[vdW-DF-C09] Cd2BaP2 in I4/mmm, tetragonal: formation energy per atom = -0.63 eV atom⁻¹
[HSE06] FeAsF6 in R-3, rhombohedral (remark: not the ground state): formation energy per atom = -2.29 eV atom⁻¹
[TM] RhCu5 in R32 (remark: doubtful: it includes the strain energy of another functional's geometry): formation energy per atom = 0.04 eV atom⁻¹
[HSE06] Cu2CdGeS2Te2 in Fmm2, orthorhombic: formation energy per atom = -0.37 eV atom⁻¹
[r2SCAN] Mg3ScAg4 in P4/mmm, tetragonal: formation energy per atom = -0.22 eV atom⁻¹
[MACE-MPA-0 (machine-learned potential)] LaAuPdGe2 in I-4m2, tetragonal: formation energy per atom = -0.74 eV atom⁻¹
[HSE06] Ba2In6BiSb in Amm2, orthorhombic: formation energy per atom = -0.40 eV atom⁻¹
[LDA] B2Al2PAs3 in Cm, monoclinic (remark: doubtful: it includes the strain energy of another functional's geometry): formation energy per atom = -0.07 eV atom⁻¹